When an In atom (neighbours O at 2.07, 2.08, 2.10, 2.20 and 2.26 Å; nearest metal Zn at 2.91 Å; 4.96 Å from the defect) at an O vacancy holding one H (charge 0; as H on metal; the missing O was bonded to 1 In and 3 Zn; nearest metals Zn at 1.9 Å, Zn at 2.1 Å, Zn at 2.3 Å, In at 2.5 Å and Ga at 3.7 Å) in amorphous InGaZnO4 (cooled at 270 K/ps) is calculated with r2SCAN (remark: a learned potential made the glass; the structure isn't a minimum in HSE06; this form is never the stable one in HSE06), the s-orbital spin population in the atom's PAW sphere is 0.003 electrons, the spin-up minus spin-down p occupancy of the atom's PAW sphere is 0.005 electrons and the d-orbital spin population in the atom's PAW sphere is 0.002 electrons.